Calculated properties

Q: What does r²SCAN give for I at the Te position (I_{Te}) in Ti2Te3 (space group #148) (sublattice concentration 1/18)?
A: The density of states within about 0.4 eV of the Fermi level is 0.765 states/eV per atom.

Task: estimate the HSE result for a neutral Y-on-Ag antisite (Y_{Ag}) in SrY2Ag2Al7 (space group #12) (36 atoms/cell).
Answer: density of states within about 0.4 eV of the Fermi level 0.330 states/eV per atom